{"compound": "Pt2ZrS6", "space_group": "No. 12", "method": "HSE06+D3(BJ)", "remark": "doubtful", "directionally averaged hole effective mass (harmonic mean) [m_e]": 0.856}
{"compound": "Zn3CaSe3Te", "space_group": "No. 160", "method": "r2SCAN+D3(BJ)-ATM", "directionally averaged hole effective mass (harmonic mean) [m_e]": 0.318}